With r2SCAN, we obtain for Au self-diffusion in the plane of the Σ9 (114)[1-10] symmetric tilt GB of fcc Au (remark: this method missed its lab check) an Au monovacancy formation energy of 0.41 eV and an E_f(Au_i) of 1.18 eV.